Relaxed structures from a DFT study of these cases:
- an O vacancy with added H near the interface of Si4O5N2 on Si(001)
- an O vacancy near the interface of Si4O5N2 on Si(001)

They can include metastable forms and reference structures, such as a clean host or a free molecule. Learned potentials proposed many of the starting structures, and made any amorphous part.

A periodic cell (H7N22O53Si154, charge -1), relaxed in r2SCAN:
236
Lattice="11.5491 0 0 0 11.5491 0 -0.5436 -0.5228 28.8671" pbc="T T T"
O 10.895 7.314 0.157
O 0.383 11.336 0.316
O 3.29 11.303 0.328
Si 10.289 11.37 0.55
Si 9.284 3.835 0.559
O 5.132 6.014 0.585
Si 4.562 7.529 0.641
Si 4.935 11.244 0.626
Si 2.22 3.575 0.729
Si 5.187 3.275 0.827
Si 9.452 7.444 1.004
Si 2.268 7.577 1.026
Si 1.837 11.341 1.131
Si 9.558 1.772 1.801
O 5.573 8.068 1.8
Si 5.467 5.229 2.032
Si 9.546 9.551 2.002
Si 5.481 1.445 2.13
Si 1.807 5.531 2.068
Si 9.377 5.503 2.219
Si 1.846 1.809 2.255
Si 5.535 9.65 2.279
Si 1.81 9.41 2.386
Si 7.583 1.698 3.253
Si 11.346 1.832 3.407
Si 11.394 5.537 3.433
Si 7.388 5.585 3.41
Si 7.604 9.629 3.405
Si 3.665 5.551 3.527
Si 11.338 9.422 3.534
Si 3.704 1.694 3.642
Si 3.691 9.539 3.735
Si 7.492 3.622 4.721
Si 7.491 7.582 4.709
Si 7.578 -0.084 4.819
Si 11.349 7.467 4.825
Si 11.356 11.423 4.784
Si 3.699 3.66 4.915
Si 11.364 3.672 4.851
Si 3.702 7.496 4.887
Si 3.645 11.415 5.055
Si 9.398 7.502 6.141
Si 1.733 3.645 6.218
Si 5.647 3.638 6.206
Si 9.404 3.669 6.156
Si 1.731 7.5 6.188
Si 5.641 7.527 6.192
Si 1.663 11.402 6.247
Si 5.658 11.397 6.226
Si 9.471 11.415 6.194
Si 5.646 5.584 7.539
Si 9.408 5.593 7.536
Si 1.7 9.443 7.531
Si 9.437 9.449 7.51
Si 1.714 1.75 7.6
Si 5.622 1.739 7.59
Si 9.446 1.765 7.569
Si 1.729 5.582 7.557
Si 5.618 9.452 7.554
Si 3.669 1.719 8.905
Si 7.529 1.728 8.943
Si 3.683 5.569 8.875
Si 7.523 5.592 8.942
Si 11.346 5.593 8.915
Si 3.643 9.457 8.86
Si 7.534 9.458 8.913
Si 11.35 9.451 8.902
Si 11.358 1.746 8.951
Si 3.668 3.637 10.249
Si 3.642 7.519 10.193
Si 7.511 3.649 10.276
Si -0.183 3.662 10.288
Si -0.182 7.545 10.261
Si 7.521 7.542 10.27
Si -0.184 11.356 10.307
Si 3.648 11.351 10.264
Si 7.516 11.359 10.318
Si 5.545 -0.197 11.645
Si 1.759 3.62 11.634
Si 5.578 3.641 11.619
Si 9.431 3.608 11.612
Si 1.76 7.509 11.613
Si 5.54 7.59 11.552
Si 9.454 7.567 11.617
Si 1.761 -0.203 11.673
Si 9.448 -0.191 11.679
Si 9.481 5.576 12.839
Si 5.531 5.651 12.832
Si 5.544 1.72 13.012
Si 1.752 5.557 12.951
Si 1.813 9.406 13.024
Si 5.545 9.443 13.028
Si 1.72 1.718 13.061
Si 9.433 1.727 13.052
Si 9.436 9.448 13.058
Si 7.51 5.706 14.036
Si -0.209 5.418 14.252
Si 3.693 5.65 14.299
Si -0.121 9.396 14.333
Si 7.464 1.664 14.366
Si 3.652 1.782 14.436
Si 7.457 9.53 14.391
Si -0.205 1.657 14.452
Si 3.691 9.448 14.515
Si 7.354 3.795 15.303
Si -0.111 7.369 15.498
Si 7.515 7.508 15.542
Si 3.626 3.787 15.739
Si 3.669 -0.112 15.844
Si -0.245 3.587 15.832
Si -0.297 11.229 15.781
Si 7.545 -0.189 15.901
Si 3.735 7.457 15.858
Si 9.491 7.135 16.736
Si 9.115 3.891 16.756
Si 5.644 4.407 16.808
Si 5.786 6.769 16.927
Si 1.685 6.887 16.924
Si 1.633 0.172 17.023
H 1.615 1.673 16.987
Si 1.722 4.373 17.053
Si 5.581 -0.061 17.275
Si 9.472 -0.014 17.279
N 9.315 5.481 17.386
O 8.395 2.865 17.865
O 1.384 7.859 18.23
O 5.357 10.101 18.196
N 5.734 1.318 18.426
O 6.058 3.92 18.361
N 9.752 7.702 18.381
O 2.033 3.722 18.543
O 6.297 6.982 18.482
O 9.453 10.354 18.473
Si 6.977 2.594 18.619
Si 9.709 6.072 18.921
H 10.285 1.839 19.008
Si 1.852 0.007 19.37
Si 9.364 9.028 19.371
O 11.137 5.501 19.452
Si 4.429 9.97 19.542
N 3.58 -0.059 19.595
O 3.415 8.699 19.575
Si 1.804 8.418 19.683
Si 4.602 1.338 19.779
Si 7.143 7.098 19.86
Si 2.011 3.098 20.041
N 7.789 8.703 19.998
N 1.143 1.551 20.059
O 7.489 2.313 20.128
N 8.496 5.965 20.107
N 1.2 10.036 20.054
Si 10.97 1.554 20.267
N 3.578 2.583 20.569
O 1.341 7.159 20.691
O 10.347 9.104 20.725
O 10.624 0.081 20.832
Si 0.451 5.746 20.81
O 5.413 9.757 20.809
O 7.61 -0.291 20.862
H 6.15 6.866 20.912
O 1.378 4.366 20.955
Si 7.017 9.769 21.07
Si -0.122 10.263 21.131
N 5.42 1.171 21.344
Si 7.102 1.199 21.257
O 10.388 2.595 21.374
Si 9 5.681 21.716
N 10.741 5.881 22.026
H 2.956 0.558 22.072
Si 3.937 1.645 22.063
O 8.548 4.22 22.255
O 8 1.684 22.514
Si 9.213 2.767 22.477
O 8.102 6.743 22.549
O 7.287 9.291 22.611
O 0.495 10.418 22.642
Si 7.208 7.838 23.313
O 5.621 7.432 23.365
O 3.974 2.073 23.645
H 1.212 4.72 23.75
Si 10.944 6.185 23.712
O 9.913 2.641 23.91
O 10.795 7.772 24.062
Si 0.946 10.945 24.128
H 7.046 4.422 24.322
N 0.839 5.473 24.313
O 3.202 8.114 24.32
O 2.442 0.015 24.355
O -0.057 0.598 24.537
O 9.631 5.575 24.466
Si 4.679 7.526 24.677
Si 3.554 1.077 24.903
N 7.806 7.769 24.922
Si 10.45 1.699 25.085
N 0.847 9.536 25.106
N 7.088 4.974 25.168
Si 8.362 6.112 25.317
Si 10.884 8.783 25.333
O 4.863 0.269 25.424
O 4.574 6.042 25.371
O 9.757 9.933 25.44
Si 2.165 8.541 25.517
O 9.234 0.935 25.829
N 5.344 8.633 25.815
Si 1.327 5.576 25.967
Si 7.023 8.843 26.035
N 7.243 10.566 26.027
O 3.01 1.991 26.125
O -0.4 2.729 26.093
Si 5.711 5.163 26.165
O 1.775 7.114 26.192
Si 8.873 10.989 26.314
O 2.455 4.505 26.425
Si 5.895 -0.074 26.648
O 2.929 9.411 26.634
O 10.864 7.937 26.709
N 5.077 3.692 26.797
N 8.846 6.184 26.942
Si 3.383 3.312 27.025
N -0.012 5.282 27.018
Si 4.415 9.111 27.164
O 6.454 1.308 27.289
Si -0.382 3.648 27.408
O 6.27 6.046 27.42
Si 10.436 6.537 27.42
O 7.41 8.393 27.556
Si 6.054 2.76 27.925
N 5.073 10.54 27.878
O 9.166 10.865 27.903
Si 7.602 6.811 27.951
O 4.32 7.886 28.199
O 0.678 2.888 28.338
O 9.835 3.626 28.283
O 7.404 3.445 28.487
H 1.202 7.276 28.535
N 3.178 2.989 28.739

A periodic cell (H7N22O53Si154, charge +1), relaxed in r2SCAN:
236
Lattice="11.5491 0 0 0 11.5491 0 -0.5436 -0.5228 28.8671" pbc="T T T"
O 10.904 7.316 0.171
O 3.298 11.327 0.347
O 0.386 11.351 0.327
Si 10.29 11.407 0.517
Si 9.289 3.855 0.577
O 5.145 6.026 0.6
Si 4.945 11.262 0.621
Si 2.216 3.571 0.685
Si 4.572 7.54 0.65
Si 5.205 3.288 0.823
Si 9.457 7.453 1.002
Si 2.271 7.589 1.012
Si 1.839 11.354 1.131
Si 9.554 1.789 1.814
O 5.56 8.078 1.833
Si 5.471 5.24 2.041
Si 1.796 5.536 2.044
Si 9.539 9.574 1.982
Si 5.489 1.462 2.138
Si 9.368 5.526 2.239
Si 1.837 1.83 2.252
Si 5.531 9.664 2.291
Si 1.81 9.414 2.387
Si 7.583 1.714 3.263
Si 11.345 1.851 3.409
Si 7.383 5.605 3.423
Si 11.395 5.551 3.426
Si 7.606 9.651 3.403
Si 3.651 5.555 3.511
Si 11.33 9.449 3.519
Si 3.701 1.712 3.631
Si 3.682 9.556 3.739
Si 7.491 3.644 4.728
Si 7.49 7.607 4.712
Si 7.577 -0.067 4.827
Si 11.351 7.489 4.816
Si 11.357 11.438 4.79
Si 3.694 3.676 4.913
Si 11.365 3.695 4.854
Si 3.697 7.503 4.879
Si 3.641 11.434 5.056
Si 9.399 7.521 6.134
Si 1.734 3.663 6.215
Si 5.641 3.659 6.202
Si 9.404 3.687 6.155
Si 1.731 7.516 6.181
Si 5.633 7.545 6.187
Si 5.653 11.419 6.225
Si 9.47 11.432 6.196
Si 1.665 11.42 6.251
Si 5.639 5.607 7.538
Si 9.41 5.611 7.53
Si 1.709 9.456 7.532
Si 5.612 9.472 7.549
Si 9.44 9.464 7.506
Si 1.714 1.772 7.599
Si 5.62 1.767 7.587
Si 9.448 1.786 7.566
Si 1.729 5.599 7.556
Si 7.53 1.745 8.935
Si 3.668 1.756 8.9
Si 11.358 1.761 8.946
Si 3.682 5.594 8.88
Si 7.522 5.608 8.934
Si 11.344 5.607 8.908
Si 3.647 9.474 8.867
Si 7.531 9.469 8.899
Si 11.354 9.462 8.892
Si 3.654 -0.158 10.245
Si 3.644 7.539 10.208
Si -0.177 7.556 10.25
Si -0.175 -0.181 10.29
Si 7.519 -0.177 10.299
Si -0.18 3.676 10.282
Si 3.664 3.668 10.26
Si 7.511 3.666 10.268
Si 7.521 7.557 10.259
Si 5.55 -0.179 11.625
Si 9.431 3.614 11.605
Si 1.749 3.661 11.648
Si 5.584 3.66 11.624
Si 1.75 7.529 11.62
Si 5.554 7.587 11.562
Si 9.456 7.575 11.599
Si 1.769 -0.165 11.651
Si 9.452 -0.197 11.653
Si 9.486 5.586 12.816
Si 5.543 5.656 12.861
Si 1.736 1.747 13.049
Si 5.543 1.732 13.002
Si 9.437 1.715 13.02
Si 1.734 5.592 12.982
Si 1.84 9.45 12.992
Si 5.527 9.464 12.999
Si 9.438 9.453 13.043
Si 7.551 5.687 14.062
Si -0.253 5.474 14.283
Si 3.691 5.661 14.316
Si -0.087 9.424 14.289
Si 7.48 1.622 14.361
Si -0.213 1.692 14.439
Si 3.655 1.794 14.446
Si 7.428 9.463 14.352
Si 3.694 9.44 14.51
Si 7.352 3.754 15.268
Si -0.112 7.43 15.517
Si 7.579 7.472 15.573
Si 3.637 3.795 15.746
Si -0.227 -0.285 15.756
Si 3.654 -0.121 15.83
Si -0.242 3.629 15.798
Si 7.461 -0.251 15.885
Si 3.758 7.459 15.881
Si 9.553 8.069 16.716
Si 9.071 3.703 16.849
Si 5.689 4.408 16.81
Si 1.687 6.931 16.944
Si 9.434 10.453 16.944
H 1.625 1.675 16.988
Si 5.823 6.78 16.954
Si 1.654 0.178 17.057
Si 1.718 4.402 17.072
Si 5.517 -0.109 17.31
N 9.292 5.17 17.503
O 8.306 2.434 17.663
O 1.372 7.904 18.236
O 5.305 10.062 18.22
O 6.158 3.86 18.311
N 5.657 1.271 18.428
N 9.715 7.748 18.417
O 2.005 3.708 18.532
O 6.294 7.007 18.505
Si 6.95 2.458 18.579
O 9.474 10.412 18.613
Si 9.677 6.067 18.83
H 10.268 1.544 18.893
Si 1.823 -0.002 19.41
O 11.144 5.602 19.408
Si 9.351 9.027 19.51
N 3.543 -0.074 19.624
O 3.389 8.692 19.619
Si 4.397 9.958 19.59
Si 1.779 8.426 19.715
Si 4.551 1.331 19.804
Si 7.139 7.107 19.896
N 1.091 1.544 20.034
Si 1.96 3.095 20.043
O 7.481 2.272 20.084
N 8.511 6.025 20.097
N 7.756 8.726 20.057
N 1.156 10.041 20.077
Si 10.911 1.482 20.21
N 3.527 2.58 20.57
O 1.337 7.17 20.707
Si 0.422 5.769 20.79
O 10.335 9.105 20.841
O 7.581 -0.281 20.91
O 1.332 4.371 20.929
H 6.131 6.852 20.928
O 5.383 9.773 20.853
O 10.617 0.087 20.966
O 10.263 2.634 21.149
Si 6.983 9.786 21.134
Si -0.119 10.266 21.217
N 5.394 1.202 21.347
Si 7.079 1.217 21.27
Si 9.008 5.717 21.699
N 10.742 5.898 22.023
H 2.931 0.581 22.097
Si 3.912 1.668 22.085
O 8.558 4.254 22.239
Si 9.218 2.793 22.39
O 7.978 1.742 22.503
O 8.111 6.771 22.548
O 7.263 9.311 22.667
O 0.545 10.409 22.696
Si 7.212 7.838 23.338
O 5.629 7.423 23.381
O 3.971 2.091 23.663
O 10.049 2.595 23.746
H 1.254 4.752 23.741
Si 10.954 6.187 23.712
O 10.811 7.774 24.075
Si 0.984 10.944 24.183
H 7.051 4.427 24.324
N 0.849 5.477 24.318
O 3.211 8.118 24.344
O 2.487 -0.004 24.383
O 9.644 5.572 24.469
O 0.003 0.607 24.603
Si 4.687 7.526 24.692
Si 3.576 1.081 24.921
N 7.821 7.764 24.94
Si 10.455 1.711 25.019
N 7.1 4.973 25.173
N 0.862 9.535 25.15
Si 8.377 6.106 25.323
Si 10.896 8.784 25.346
O 4.897 0.292 25.433
O 4.58 6.044 25.388
O 9.772 9.939 25.434
Si 2.178 8.538 25.546
O 9.199 0.947 25.697
N 5.361 8.634 25.828
Si 1.338 5.578 25.97
Si 7.042 8.844 26.047
N 7.257 10.566 26.036
O 3.022 1.986 26.145
O 11.036 2.776 26.068
Si 5.723 5.166 26.168
O 1.789 7.111 26.218
Si 8.884 11.019 26.267
O 2.468 4.506 26.426
Si 5.919 -0.065 26.655
O 10.861 7.944 26.727
O 2.944 9.406 26.666
N 5.092 3.693 26.802
Si 3.397 3.316 27.022
N 0.002 5.287 27.028
N 8.858 6.171 26.954
Si 4.438 9.117 27.173
O 6.482 1.31 27.309
Si -0.386 3.656 27.397
O 6.278 6.046 27.43
Si 10.446 6.539 27.428
O 7.432 8.397 27.57
Si 6.079 2.768 27.919
Si 7.612 6.81 27.95
N 5.088 10.553 27.888
O 9.203 10.968 27.864
O 4.358 7.906 28.227
O 0.718 2.866 28.262
O 9.898 3.652 28.373
O 7.436 3.455 28.474
H 1.202 7.31 28.528
N 3.196 2.998 28.745

A periodic cell (H7N22O53Si154, charge +3), relaxed in r2SCAN:
236
Lattice="11.5491 0 0 0 11.5491 0 -0.5436 -0.5228 28.8671" pbc="T T T"
O 10.911 7.288 0.173
O 0.393 11.356 0.334
O 3.306 11.338 0.368
Si 9.292 3.85 0.546
Si 10.295 11.435 0.493
Si 2.178 3.555 0.635
O 5.152 6.027 0.606
Si 4.953 11.276 0.62
Si 4.582 7.543 0.653
Si 5.18 3.28 0.809
Si 9.464 7.45 0.998
Si 2.277 7.589 1.007
Si 1.842 11.359 1.136
Si 9.555 1.804 1.823
O 5.567 8.087 1.838
Si 5.473 5.235 2.041
Si 1.792 5.529 2.034
Si 9.541 9.584 1.966
Si 5.494 1.475 2.158
Si 9.386 5.518 2.227
Si 1.827 1.845 2.259
Si 5.54 9.667 2.309
Si 1.813 9.407 2.394
Si 7.59 1.729 3.277
Si 11.344 1.87 3.42
Si 7.399 5.597 3.415
Si 11.403 5.559 3.426
Si 7.62 9.662 3.407
Si 3.647 5.548 3.506
Si 11.326 9.473 3.512
Si 3.697 1.729 3.634
Si 3.678 9.565 3.747
Si 7.505 7.609 4.707
Si 7.589 -0.059 4.836
Si 7.501 3.658 4.751
Si 11.364 7.504 4.814
Si 11.365 11.453 4.8
Si 3.7 3.689 4.936
Si 11.379 3.715 4.876
Si 3.706 7.503 4.883
Si 3.649 11.443 5.066
Si 9.412 7.542 6.133
Si 5.665 -0.113 6.233
Si 9.479 -0.094 6.206
Si 1.748 3.69 6.247
Si 5.649 3.678 6.226
Si 9.419 3.708 6.172
Si 1.74 7.543 6.188
Si 5.649 7.561 6.186
Si 1.668 -0.104 6.263
Si 9.432 5.639 7.54
Si 1.727 9.48 7.544
Si 9.457 9.485 7.511
Si 1.734 1.79 7.625
Si 5.631 1.777 7.606
Si 9.465 1.805 7.58
Si 1.754 5.637 7.585
Si 5.648 5.636 7.56
Si 5.627 9.486 7.557
Si 3.688 1.765 8.932
Si 7.547 1.77 8.945
Si 7.546 5.645 8.943
Si 11.361 5.647 8.928
Si 3.704 5.65 8.927
Si 3.663 9.504 8.88
Si 7.55 9.5 8.908
Si 11.364 9.497 8.905
Si 11.371 1.79 8.964
Si -0.159 -0.15 10.31
Si 3.674 -0.157 10.29
Si 7.542 -0.147 10.314
Si -0.16 3.71 10.293
Si 3.694 3.692 10.267
Si 7.535 3.697 10.269
Si -0.159 7.598 10.273
Si 3.67 7.611 10.269
Si 7.55 7.592 10.272
Si 1.78 3.677 11.641
Si 5.617 3.7 11.626
Si 9.45 3.661 11.615
Si 9.476 7.626 11.631
Si 5.609 7.669 11.607
Si 1.773 -0.158 11.69
Si 5.587 -0.149 11.659
Si 9.47 -0.14 11.679
Si 1.749 7.585 11.67
Si 9.494 5.63 12.837
Si 5.561 5.706 12.846
Si 5.593 1.771 13.01
Si 1.768 5.607 12.963
Si 1.761 1.768 13.055
Si 9.458 1.775 13.051
Si 1.8 9.49 13.1
Si 5.648 9.533 13.098
Si 9.46 9.516 13.076
Si 7.538 5.787 14.057
Si -0.203 5.473 14.253
Si 3.714 5.687 14.302
Si -0.172 1.742 14.443
Si 7.505 1.733 14.397
Si 3.698 1.825 14.42
Si -0.166 9.47 14.437
Si 3.742 9.453 14.497
Si 7.578 9.642 14.53
Si 7.351 3.865 15.296
Si -0.12 7.399 15.532
Si 7.55 7.565 15.597
Si 3.644 3.815 15.73
Si 3.813 -0.111 15.764
Si -0.251 3.642 15.834
Si -0.231 -0.163 15.861
Si 3.765 7.489 15.861
Si 7.657 0.004 16.09
Si 9.076 3.874 16.78
Si 5.645 4.462 16.801
Si 9.503 7.103 16.797
Si 1.804 0.107 16.919
Si 1.708 6.9 16.896
Si 1.737 4.42 17.02
Si 5.8 6.816 16.957
H 1.839 1.61 17.058
Si 5.605 -0.043 17.324
N 9.298 5.446 17.425
Si 9.681 0.082 17.663
O 8.354 2.76 17.844
O 1.398 7.796 18.239
O 5.38 10.107 18.214
O 6.06 3.958 18.342
N 5.635 1.349 18.433
N 9.787 7.652 18.434
O 2.022 3.794 18.536
O 6.289 6.996 18.514
O 9.535 10.265 18.54
H 0.889 1.801 18.576
Si 6.903 2.601 18.625
Si 9.699 6.021 18.968
Si 1.875 -0.217 19.231
O 11.131 5.448 19.475
Si 9.399 8.939 19.462
N 3.549 -0.138 19.595
N 0.902 1.581 19.582
O 3.441 8.637 19.56
Si 4.454 9.909 19.559
Si 1.838 8.321 19.692
Si 4.508 1.304 19.784
Si 10.639 1.259 19.88
Si 7.134 7.075 19.903
Si 1.939 3.161 20.016
N 7.805 8.678 20.03
N 1.193 9.936 20.025
O 7.356 2.32 20.138
N 8.478 5.935 20.133
N 3.401 2.481 20.568
O 1.364 7.095 20.706
O 7.547 -0.286 20.83
O 10.034 2.44 20.824
Si 0.417 5.728 20.846
O 10.379 9.027 20.805
O 5.418 9.706 20.83
O 10.719 0.012 20.891
H 6.13 6.852 20.942
O 1.314 4.32 20.998
Si 7.024 9.749 21.098
Si -0.065 10.169 21.189
N 5.31 1.15 21.339
Si 6.998 1.186 21.265
Si 8.995 5.652 21.746
N 10.73 5.883 22.045
H 2.828 0.504 22.08
Si 3.823 1.582 22.085
Si 9.208 2.658 22.249
O 8.618 4.153 22.212
O 7.935 1.666 22.489
O 8.077 6.696 22.569
O 7.325 9.28 22.626
O 0.589 10.356 22.66
Si 7.22 7.823 23.338
O 5.63 7.448 23.376
O 10.182 2.424 23.505
O 3.912 2.033 23.642
Si 10.945 6.17 23.739
H 1.21 4.701 23.766
O 10.784 7.752 24.086
Si 1.017 10.881 24.169
H 7.057 4.381 24.35
N 0.852 5.472 24.315
O 2.525 -0.086 24.384
O 3.216 8.11 24.351
O 9.63 5.532 24.465
O 0.058 0.555 24.593
Si 4.696 7.53 24.696
Si 3.574 1.033 24.928
Si 10.492 1.672 24.906
N 7.827 7.753 24.938
N 0.867 9.489 25.14
N 7.094 4.957 25.179
Si 8.371 6.087 25.328
O 4.92 0.289 25.43
O 4.586 6.046 25.384
Si 10.894 8.762 25.358
O 9.783 9.926 25.439
O 9.213 0.938 25.58
Si 2.187 8.51 25.559
N 5.372 8.639 25.831
O 11.016 2.797 25.934
Si 1.339 5.559 25.97
Si 7.056 8.843 26.048
N 7.274 10.566 26.037
O 3.019 1.949 26.141
Si 5.717 5.161 26.17
O 1.8 7.084 26.232
Si 8.901 11.038 26.234
O 2.462 4.474 26.402
Si 5.939 -0.064 26.657
O 10.869 7.923 26.737
O 2.944 9.389 26.678
N 5.082 3.683 26.796
Si 3.392 3.292 27.003
N -0.008 5.257 27.013
N 8.857 6.156 26.956
Si 4.446 9.118 27.176
O 6.501 1.313 27.31
Si -0.411 3.613 27.317
O 6.276 6.044 27.429
Si 10.448 6.514 27.429
O 7.446 8.393 27.569
O 9.238 -0.499 27.832
Si 6.069 2.765 27.918
Si 7.612 6.804 27.95
N 5.092 10.56 27.89
O 0.695 2.829 28.197
O 4.377 7.914 28.238
O 9.857 3.559 28.274
O 7.397 3.475 28.511
H 1.201 7.318 28.527
N 3.174 2.985 28.731

A periodic cell (H7N22O53Si154, charge +3), relaxed in r2SCAN:
236
Lattice="11.5491 0 0 0 11.5491 0 -0.5436 -0.5228 28.8671" pbc="T T T"
O 10.912 7.305 0.164
O 0.392 11.355 0.33
O 3.306 11.336 0.363
Si 10.294 11.431 0.485
Si 2.19 3.556 0.631
Si 9.292 3.856 0.558
O 5.155 6.026 0.603
Si 4.584 7.542 0.645
Si 4.954 11.275 0.61
Si 5.195 3.284 0.803
Si 9.465 7.453 0.989
Si 2.279 7.588 1.001
Si 1.842 11.357 1.129
Si 9.555 1.801 1.818
O 5.573 8.091 1.825
Si 5.476 5.238 2.039
Si 1.792 5.529 2.03
Si 9.538 9.583 1.962
Si 5.498 1.475 2.15
Si 9.377 5.526 2.23
Si 1.829 1.845 2.253
Si 5.54 9.667 2.302
Si 1.812 9.405 2.389
Si 7.592 1.727 3.273
Si 11.345 1.867 3.413
Si 7.395 5.604 3.419
Si 11.401 5.558 3.421
Si 7.619 9.663 3.404
Si 3.647 5.547 3.501
Si 11.325 9.472 3.507
Si 3.7 1.726 3.627
Si 3.678 9.563 3.74
Si 7.5 3.658 4.745
Si 7.502 7.613 4.708
Si 7.59 -0.059 4.833
Si 11.363 7.503 4.81
Si 11.365 11.451 4.795
Si 3.7 3.687 4.929
Si 11.377 3.714 4.87
Si 3.706 7.501 4.878
Si 3.65 11.441 5.06
Si 9.411 7.542 6.131
Si 9.479 -0.096 6.203
Si 1.747 3.687 6.239
Si 5.649 3.675 6.22
Si 9.418 3.707 6.168
Si 1.739 7.541 6.183
Si 5.647 7.561 6.184
Si 5.665 11.434 6.228
Si 1.669 -0.106 6.258
Si 9.429 5.638 7.537
Si 1.728 9.478 7.538
Si 9.457 9.483 7.509
Si 1.734 1.788 7.617
Si 5.63 1.775 7.601
Si 9.463 1.804 7.577
Si 1.752 5.633 7.578
Si 5.646 5.632 7.554
Si 5.626 9.486 7.552
Si 3.687 1.763 8.925
Si 7.545 1.768 8.943
Si 3.703 5.644 8.918
Si 7.542 5.642 8.941
Si 11.361 5.644 8.921
Si 3.664 9.501 8.875
Si 7.548 9.497 8.905
Si 11.366 9.493 8.899
Si 11.371 1.787 8.958
Si -0.156 -0.153 10.304
Si 3.673 -0.158 10.281
Si 7.537 -0.151 10.311
Si -0.16 3.707 10.287
Si 3.692 3.688 10.262
Si 7.529 3.694 10.267
Si -0.157 7.594 10.266
Si 3.674 7.603 10.258
Si 7.543 7.59 10.271
Si 1.779 3.671 11.636
Si 5.611 3.697 11.628
Si 9.448 3.656 11.607
Si 9.475 7.622 11.62
Si 5.602 7.663 11.611
Si 1.776 -0.161 11.683
Si 5.58 -0.151 11.657
Si 9.47 -0.148 11.669
Si 1.758 7.58 11.657
Si 9.496 5.627 12.827
Si 5.561 5.699 12.855
Si 5.577 1.768 13.012
Si 9.457 1.767 13.039
Si 1.781 5.605 12.953
Si 1.761 1.763 13.052
Si 1.811 9.482 13.084
Si 5.624 9.531 13.097
Si 9.464 9.509 13.066
Si 7.546 5.779 14.058
Si -0.194 5.48 14.233
Si 3.713 5.685 14.313
Si -0.176 1.713 14.431
Si 7.502 1.709 14.38
Si 3.688 1.816 14.434
Si -0.149 9.454 14.412
Si 3.726 9.465 14.519
Si 7.564 9.628 14.497
Si 7.354 3.84 15.29
Si -0.103 7.395 15.526
Si 7.548 7.569 15.589
Si 3.64 3.81 15.742
Si -0.196 -0.2 15.84
Si 3.744 -0.101 15.804
Si -0.185 3.636 15.792
Si 3.751 7.488 15.872
Si 7.627 -0.032 16.059
Si 9.167 3.965 16.659
Si 5.655 4.467 16.778
Si 9.511 7.147 16.785
Si 5.798 6.822 16.948
Si 1.701 6.899 16.931
Si 1.76 0.169 17.019
H 1.758 1.669 17.052
Si 1.744 4.398 17.068
Si 5.572 -0.054 17.313
N 9.309 5.479 17.396
Si 9.682 0.007 17.561
O 8.416 2.77 17.885
O 1.366 7.843 18.232
O 5.359 10.11 18.217
H 9.079 2.107 18.27
O 6.132 3.975 18.32
N 5.617 1.349 18.429
N 9.783 7.667 18.427
O 1.984 3.713 18.541
O 6.292 6.979 18.503
O 9.53 10.267 18.534
Si 6.835 2.579 18.659
Si 9.709 6.036 18.953
Si 1.827 -0.086 19.347
O 11.132 5.446 19.447
Si 9.39 8.946 19.464
N 3.542 -0.121 19.613
O 3.41 8.653 19.561
Si 4.42 9.923 19.562
Si 1.802 8.359 19.699
Si 4.501 1.304 19.808
N 1.003 1.479 19.894
Si 7.135 7.065 19.893
Si 10.828 1.314 20.013
Si 1.897 3.039 20.018
N 7.793 8.671 20.02
O 7.413 2.28 20.113
N 8.485 5.928 20.114
N 1.171 9.975 20.057
N 3.444 2.505 20.569
O 1.352 7.088 20.682
O 7.543 -0.307 20.825
Si 0.433 5.696 20.821
O 10.367 9.006 20.807
O 5.401 9.701 20.822
O 10.569 -0.03 20.852
O 10.104 2.491 20.872
H 6.131 6.83 20.931
O 1.298 4.278 20.964
Si 7.004 9.735 21.089
Si -0.111 10.187 21.19
N 5.345 1.169 21.346
Si 7.026 1.164 21.272
Si 9.006 5.649 21.732
N 10.739 5.864 22.027
H 2.881 0.517 22.096
Si 3.853 1.613 22.09
O 8.604 4.156 22.21
Si 9.232 2.676 22.271
O 7.975 1.658 22.476
O 8.088 6.7 22.549
O 7.311 9.271 22.618
O 0.518 10.425 22.669
Si 7.222 7.814 23.327
O 5.635 7.428 23.368
O 10.183 2.446 23.541
O 3.935 2.056 23.654
H 1.238 4.714 23.75
Si 10.953 6.163 23.72
O 10.792 7.747 24.068
Si 1 10.909 24.172
H 7.059 4.386 24.338
N 0.855 5.465 24.31
O 3.221 8.106 24.334
O 2.513 -0.063 24.372
O 9.637 5.532 24.453
O 0.06 0.577 24.651
Si 4.698 7.521 24.684
Si 3.574 1.043 24.921
Si 10.48 1.685 24.938
N 7.831 7.748 24.927
N 0.869 9.494 25.117
N 7.102 4.955 25.172
Si 8.38 6.085 25.318
Si 10.897 8.763 25.335
O 4.912 0.282 25.424
O 4.588 6.039 25.377
O 9.783 9.928 25.419
Si 2.189 8.516 25.538
O 9.196 0.939 25.588
N 5.373 8.629 25.82
O 10.974 2.815 25.971
Si 1.345 5.564 25.962
Si 7.056 8.836 26.036
N 7.271 10.559 26.027
O 3.022 1.953 26.142
Si 5.724 5.158 26.162
O 1.803 7.092 26.217
Si 8.898 11.03 26.225
O 2.47 4.482 26.404
Si 5.935 -0.071 26.646
O 10.869 7.932 26.72
O 2.947 9.395 26.658
N 5.09 3.681 26.791
N 8.865 6.156 26.947
Si 3.398 3.295 26.999
N 0.004 5.272 27.015
Si 4.444 9.113 27.162
O 6.497 1.304 27.304
Si -0.403 3.635 27.34
O 6.281 6.039 27.423
Si 10.453 6.526 27.42
O 7.447 8.389 27.558
O 9.237 11.032 27.824
Si 6.081 2.761 27.906
Si 7.617 6.801 27.939
N 5.092 10.552 27.881
O 0.715 2.835 28.189
O 4.367 7.909 28.225
O 9.898 3.609 28.34
O 7.425 3.46 28.479
H 1.205 7.319 28.52
N 3.187 2.987 28.731
